[DFT-r2SCAN] Hg4ZnS5 in I-4m2, (100) surface, 8.1 Å film: electron affinity = 4.6 eV
[DFT-HSE06] Sn2PtSe6 in C2/m, monoclinic, two-dimensional (2D) nanosheet, 1-layer (remark: doubtful: this k-mesh is coarse for a metal): electron affinity = 4.4 eV